At the PBEsol ΔSCF on HSE06 geometries level, a Ge atom (bonded to 3 Si at 2.40 to 2.55 Å; 2.0 Å from the defect's centre; 7.3 Å into the Si0.75Ge0.25 from the interface) at a Ge vacancy (charge 0; 6.3 Å into the Si0.75Ge0.25 from the interface) in a stack of Si0.75Ge0.25(001)/SiO2 heterostructure with the Si0.75Ge0.25 epitaxially strained to Si (remark: atoms' shifts narrowly missed their lab check; one small model of the interface; the alloy is an ordered stand-in) shows a final-state (screening) part of the Ge 2p shift (relative to the mean line inside the Si0.75Ge0.25 without the defect) of -0.30 eV.